Computed values

YRh3B (space group R-3m, No. 166) | LAK | average DOS within approximately ±0.4 eV of the Fermi level 0.504 states/eV per atom
AlIr (space group R-3m, No. 166) | LDA | calculated energy band gap 0.00 eV